- Hf3N (R-3c): DFT-r2SCAN E_f -1.03 eV/atom
- AlB7N4P4 (Cm): OFR2 (remark: doubtful: it includes the strain energy of another functional's geometry) E_f -0.39 eV/atom
- Sc2Ni6Ge (C2/m): OFR2 (remark: doubtful: it includes the strain energy of another functional's geometry) E_f -0.46 eV/atom
- TiV2Sn (P4_2/mmc): OFR2 (remark: doubtful: it includes the strain energy of another functional's geometry) E_f -0.12 eV/atom
- LaAlB2O6 (R-3): DFT-HSE06 E_f -3.03 eV/atom
- ordered SnSe1.5Te0.5 (Pm), two-dimensional (2D) nanosheet, 1-layer: PET-MAD-S 1.6 (machine-learned potential) (remark: doubtful: it includes the strain energy of another functional's geometry) E_f -0.30 eV/atom
- TaNbWMo (F-43m): rMS-RPBEl (remark: doubtful: it includes the strain energy of another functional's geometry) E_f -0.12 eV/atom
- SrIn2O4 (Fd-3m): MACE-MPA-0 (machine-learned potential) E_f -2.11 eV/atom
- SnGe3RuP4 (P1): DFT-PBEsol E_f -0.21 eV/atom
- MoPt3Cu2 (P4/mmm): DFT-HSE06 (remark: doubtful: it includes the strain energy of another functional's geometry) E_f -0.27 eV/atom
- Cd3Zn2S2Se3 (R3m): DFT-HSE06 E_f -0.79 eV/atom
- RhNi4Cu4 (I4/mmm): DFT-r2SCAN E_f 0.07 eV/atom
- Bi2Se3O10 (C2/c): r2SCAN+rVV10 E_f -1.06 eV/atom
- Ti4W (P2_1/m): DFT-r2SCAN E_f 0.05 eV/atom
- Y4Bi3PS4 (I-42m): r2SCAN+D3(BJ)-ATM E_f -1.59 eV/atom
- Zr3PdNi3P4 (Pm): DFT-r2SCAN E_f -1.06 eV/atom